Calculated properties

r²SCAN gives TaNbIr intermetallic (Cmmm, orthorhombic) a modulus of rigidity (G) of 120 GPa and a Young modulus of 311 GPa.